{"formula": "amorphous Ga-Zn oxide (Ga:Zn = 1:5)", "case": "metal atom (of those within 4 Å) whose 1s level changes most at interstitial H (charge +1)", "xc": "r2SCAN ΔSCF", "remark": "not checked against measurements; a learned potential made the glass; without the cell's charged background, about 0.2 eV higher per unit of positive charge; some sites include a lasting rearrangement of the glass", "core-level Zn 2p binding-energy shift (relative to its element's mean in the defect-free film, mean over 6 sites where that is Zn) [eV]": 0.20, "core-level Zn 2p binding-energy shift (relative to its element's mean in the defect-free film, lowest of 6 sites where that is Zn) [eV]": -0.14, "core-level Zn 2p binding-energy shift (relative to its element's mean in the defect-free film, highest of 6 sites where that is Zn) [eV]": 0.65}
{"formula": "the gas-phase dissociation GaCl3(SMe2) → GaCl2(SMe2) + Cl", "xc": "PBE0-D3(BJ)//ωB97X-D3(BJ)", "remark": "not checked against measurements", "bond dissociation energy at 0 K [eV]": 4.34}
{"formula": "Ge", "sg": "Fd-3m", "case": "shear displacement of 1/6[11-2] across the (111) slip plane, glide set, ε∥ = −2% (biaxial, in the slip plane, tension positive)", "xc": "HSE06 on r2SCAN geometries", "remark": "not checked against measurements; the cell has little or no gap", "unstable stacking fault energy (relaxed only along the normal) [mJ/m²]": 1804, "fault energy after the whole slip (relaxed only along the normal) [mJ/m²]": 45.2}
{"formula": "gas-phase ion-pair formation e⁻ + FeCp(SiH3)(CO)2 → Fe(SiH3)(CO)2⁺ + Cp⁻ + e⁻", "xc": "r2SCAN-D4//ωB97X-D3(BJ)", "remark": "not checked against measurements; the double hybrid and the other functionals disagree", "thermochemical threshold energy at 0 K [eV]": 10.26}
{"formula": "amorphous Si3N4 with surface densities of 4.3 NH2 and 4.3 NH per nm²", "case": "reaction [C6H4N3]* + Ru(EtCp)2 → EtCp* + [C6H4N3]Ru(EtCp) (Ru(EtCp)2 = bis(ethylcyclopentadienyl)ruthenium) at a full inhibitor layer of benzotriazole (bound by benzotriazole + NH2* → C6H4N3* + NH3; 3.4 per nm²), less one molecule per cell,, 1.16 nm² supercell, gas pressure 10 Pa", "xc": "transition-state theory on optB88-vdW//r2SCAN+rVV10", "remark": "not checked against measurements; from a constrained structure, not a true saddle; its edge-sharing tetrahedra may be unusually reactive; one patch of a glass that a learned potential made; the slab has a lower form; with estimated vibrations", "log10 of the rate constant of the reaction from the adsorbed state in s⁻¹ (250 °C)": -38.1}
{"formula": "a free-standing (010) film of 6 cation layers cut from monoclinic (P21/c) ZrO2", "case": "at +3% biaxial strain, bare", "xc": "r2SCAN+rVV10", "remark": "not checked against measurements", "mean bond length in cation layer 1 (counted from the surface, mean of both faces) [Å]": 2.120, "mean bond length in cation layer 2 (counted from the surface, mean of both faces) [Å]": 2.165, "mean bond length in cation layer 3 (counted from the surface, mean of both faces) [Å]": 2.154}
{"formula": "(Zn, Zr)-codoped w-AlN with Zn on 12.5% and Zr on 12.5% of cation sites", "case": "relaxed lattice parameters and positions (zero stress), one Al36Zn6Zr6N48 SQS, no configurational averaging", "xc": "HSE06", "remark": "the same calculation in r2SCAN+rVV10 missed its lab check", "optical permittivity perpendicular to c": 4.75, "optical permittivity along c": 4.97}
{"formula": "diamond cubic Si", "case": "Pt–O complex (Pt(Si)–O(i)), charge +1, Cs symmetry, local vibrational mode: the 2nd highest of 2, mostly of atoms other than the defect's O", "xc": "r²SCAN", "harmonic wavenumber [cm-1]": 608, "harmonic wavenumber (64-site cell, one k-point) [cm-1]": 607}
{"formula": "OH-terminated amorphous Ta2O5 (4.7 OH nm⁻²)", "case": "reaction Mo(CO)6 → Mo(CO)5* + CO, 1.27 nm² supercell, gas pressure 10 Pa", "xc": "transition-state theory on optB88-vdW//r2SCAN+rVV10", "remark": "r2SCAN+rVV10 missed its lab check on sticking probabilities; one patch of a glass that a learned potential made; the slab has a lower form", "log10 of the net rate per site in s⁻¹, ignoring competing reactions (150 °C)": -5.2, "log10 of the net rate per site in s⁻¹, ignoring competing reactions (250 °C)": -4.3, "log10 of the net rate per site in s⁻¹, ignoring competing reactions (350 °C)": -3.7, "log10 of the net rate per site in s⁻¹, ignoring competing reactions (450 °C)": -3.2}
{"formula": "hydrolysis of the Ge-H bond of GeH2(SiH3)-H (SiGe cluster model) in water", "case": "+3 explicit H2O, pure H2O, direct, no adduct", "xc": "PBE0-D3(BJ)/SMD//B3LYP-D4", "remark": "this method missed its lab check", "Gibbs energy of the reactant complex relative to the separated reactants (25 °C) [kJ/mol]": 20.9, "Gibbs energy of the transition state relative to the separated reactants (Ge-O forms, Ge-H breaks and 4 H transfers, 25 °C) [kJ/mol]": 177.4, "Gibbs energy of the product complex relative to the separated reactants (25 °C) [kJ/mol]": 27.7}
{"formula": "OH-covered wurtzite CoO(0001) (5.7 bridging OH/nm²) as a model for the native oxide on Co", "case": "reaction OH* + BuSH → SBu* + H2O (BuSH = butanethiol), 1.40 nm² supercell", "xc": "rev-vdW-DF2//r2SCAN+rVV10", "remark": "r2SCAN+rVV10 missed its lab check on barriers; includes a rearrangement of the surface; this method nearly closes the oxide's gap", "activation barrier (from the adsorbed state) [eV]": 0.14}
{"formula": "bare AlN(10-10)", "case": "surface Al atom (bonded to 3 N, and to Cl of the adsorbate; 0.1 Å below the adsorbate-free surface's top heavy atom; one of 2 alike) beside intact adsorbed SiH2Cl2, coverage 1.08 per nm²", "xc": "r2SCAN ΔSCF on r2SCAN+rVV10 geometries", "remark": "its lab check passed, but had no case like this; its calibration, in a metal, may not carry over; at best metastable, as a reacted form is lower", "core-level Al 2p3/2 binding energy (from the vacuum level of the adsorbate-free surface, calibrated to one measured line) [eV]": 78.28}